Simulation summary

When KBaMo6Te6 (P-6) is calculated with r²SCAN+SOC, the mean density of states in a window of roughly ±0.4 eV centred on EF is 0.278 states/eV per atom. When TaPt3Se8 (C2/m) is calculated with r²SCAN+D3(BJ), the mean density of states in a window of roughly ±0.4 eV centred on EF is 0.262 states/eV per atom. We ran MN12-SX on θ-Al2Cu (I4/mcm) and found that its mean density of states in a window of roughly ±0.4 eV centred on EF is 0.286 states/eV per atom. When C3 Hf2 N4 Zr5 (R3m) (at 8 GPa) is calculated with BEEF-vdW, the mean density of states in a window of roughly ±0.4 eV centred on EF is 0.242 states/eV per atom.